DFT results

Crystal; Case; Theory; Remark; Harmonic frequency [cm^-1]; Harmonic frequency of the deuterated isotopologue (D replacing H) [cm^-1]
(-111)-oriented monoclinic ZrO2 with a bare surface; "band of the skeletal bend at N bonded to two C and two Zr (mixed with the rock of CH3 bonded to N; the higher in wavenumber of 2 such; one mode per cell) at the reacting site after the step SiMe3(NMe2) → SiMe3* + NMe2*, simulation cell of 1.3 nm²"; r2SCAN+rVV10; "such values missed their lab check in r2SCAN+rVV10; the product may have lower forms"; 539; 458